First-principles data

With rev-vdW-DF2, we obtain for *Mo(NH₂)(CO)₅ → *Mo(CO)₅ + *NH₂ on β-Mo₂N(001) (Mo/N-terminated) (remark: this method missed its lab check) an E$_a$ from the adsorbed reactant of 1.04 eV. Calculations on cleavage of nitrogen from surface-bound HCN, with CH and N both staying adsorbed, on NiSi$_2$(111) terminated by silicon with RPBE//rev-vdW-DF2 (remark: only an estimate, as no saddle converged) yield an E$_a$ from the adsorbed reactant of 2.24 eV and a saddle-point energy with respect to the gaseous reactant of 1.90 eV. With r2SCAN+rVV10//rev-vdW-DF2, we obtain for cleavage of hydrogen from surface-bound (CH$_3$)$_3$CNH, with (CH$_3$)$_3$CN and H both staying adsorbed, on Mo$_5$Si$_3$(110) terminated by silicon (remark: the same calculation in rev-vdW-DF2 missed its lab check) an E$_a$ from the adsorbed reactant of 1.30 eV. With rev-vdW-DF2, we obtain for decomposition of surface-bound CH$_3$CH$_2$CH$_2$CH to CH$_3$CH$_2$CH$_2$C* and H* on Ru/Si-terminated CsCl-type RuSi (110) (remark: this method missed its lab check) an E$_a$ from the adsorbed reactant of 0.17 eV. With optB88-vdW//rev-vdW-DF2, we obtain for the surface reaction N$_2$H$_4$* → NH$_2$NH* + H* over Rh(111) in the presence of 1.3 adsorbed acac groups per nm² (1.57 nm² cell, acac: acetylacetonate) (remark: the same calculation in rev-vdW-DF2 missed its lab check on clean surfaces' barriers) an E$_a$ from the adsorbed reactant of 0.98 eV and an activation energy of the reverse reaction from the separately adsorbed products of 1.14 eV. Calculations on the reaction Ni(cyclo[CCHCHCHCH])(CH2CHCH2)* → Ni(CH2CHCH2)* + cyclo[CCHCHCHCH]* on Ni-terminated δ-Ni2Si(100) (axes b < a < c) with rev-vdW-DF2 (remark: this method missed its lab check) yield an E$_a$ from the adsorbed reactant of 0.54 eV. Calculations on the reaction CH3C(CH3)NH* → CH3C(CH3)N* + H* on N-terminated ε-TaN(10-11) with RPBE//rev-vdW-DF2 yield an E$_a$ from the adsorbed reactant of 1.16 eV and a saddle-point energy with respect to the gaseous reactant of -0.40 eV. With optB88-vdW//rev-vdW-DF2, we obtain for CH$_3$C(CH$_2$)C(C)CH$_2$* → CH$_2$C(C)C(CH$_2$)CH$_2$* + H* on Ru(10$\bar{1}$5) (remark: the same calculation in rev-vdW-DF2 missed its lab check) an E$_a$ from the adsorbed reactant of 0.87 eV. With rev-vdW-DF2, we obtain for the reaction CH3NH2* → CH3* + NH2* on Al/Sc-terminated Al3Sc(111) (remark: this method missed its lab check) an E$_a$ from the adsorbed reactant of 1.82 eV and a saddle-point energy with respect to the gaseous reactant of 0.66 eV. Calculations on the dissociation of adsorbed PF into F and P adatoms on Si-terminated PtSi(011) (lattice constants b < a < c) with RPBE//rev-vdW-DF2 yield an E$_a$ from the adsorbed reactant of 0.37 eV. Calculations on Si$_2$H$_6$* → 2 SiH$_3$* on Si-precovered Mo(110) (10.7 Si/nm²) (supercell area of 1.12 nm²) with optB88-vdW//rev-vdW-DF2 (remark: the same calculation in rev-vdW-DF2 missed its lab check on clean surfaces' barriers) yield an E$_a$ from the adsorbed reactant of 0.78 eV, an activation energy of the reverse reaction from the separately adsorbed products of 1.99 eV and a saddle-point energy with respect to the gaseous reactant of 0.31 eV. Calculations on the reaction Co(Me-amd)2* → Co(Me-amd)* + Me-amd* on Co/Si-terminated CoSi(100) (Me-amd: N,N'-dimethylacetamidinate) with r2SCAN+rVV10//rev-vdW-DF2 (remark: the same calculation in rev-vdW-DF2 missed its lab check; the energy of spin polarization is rev-vdW-DF2's; may be bound too weakly, as this method favours another spin; the barrier may be far too high, as the path may not begin at the reactant's lowest pose; DFT didn't follow the whole path; the slab's lower magnetic state isn't used) yield an E$_a$ from the adsorbed reactant of 1.63 eV and a saddle-point energy with respect to the gaseous reactant of -3.35 eV.